DFT results

Q: What does SevenNet-l3i5 (machine-learned potential) give for the TiIrO4 (010) surface (P21/c) (film thickness 6.9 Å)?
A: The E_surf is 1.27 J/m2.

Q: What does r2SCAN give for CaSiGe (P3m1) (remark: doubtful: it includes the strain energy of another functional's geometry)?
A: The mixing enthalpy with respect to P-3m1 CaGe2 and P-3m1 CaSi2 is 14.33 meV/atom.

Task: estimate the PET-OMat-S+D3(BJ) (machine-learned potential) result for BiSbSTe2 (C2/m) (remark: without LO-TO splitting).
Answer: highest-frequency Γ mode without LO–TO splitting 205 1/cm

Q: What does BLYP give for B2 NiMn (remark: doubtful: it includes the strain energy of another functional's geometry)?
A: The ΔE_f is -0.04 eV atom⁻¹.